{"formula": "lithium hexafluorohafnate (Li2HfF6)", "sg": "P-31m", "case": "Sc(Hf)", "xc": "r²SCAN with HSE06 band edges", "remark": "further charges may be stable", "emission linewidth at 300 K for electron capture by the 0 charge state [eV]": 0.89}
{"formula": "low-temperature La2WO6", "case": "Nb(W), 4a position with (x, y, z) = (0.05, 0.73, 0.82)", "xc": "r²SCAN with HSE06 band edges", "emission linewidth at 300 K for electron capture by the 0 charge state [eV]": 0.68}